Computed values

At the HISS level, Y4SeTe5 (C2/m) (remark: doubtful) shows a calculated bandgap of 0.55 eV.